{"compound": "Ca₂GaSi", "space_group": "Amm2", "method": "r²SCAN", "formation energy [eV per atom]": -0.60}
{"compound": "BaAu₃Si", "space_group": "I4mm", "method": "HSE", "remark": "doubtful: it includes the strain energy of another functional's geometry", "formation energy [eV per atom]": -0.52}
{"compound": "Cu₂ZnGeTe₄", "space_group": "I4̄2m", "method": "GGA-PBEsol", "formation energy [eV per atom]": -0.15}
{"compound": "Ca₄Bi₂AsPO₁₂", "space_group": "Cm", "method": "OFR2", "formation energy [eV per atom]": -2.35}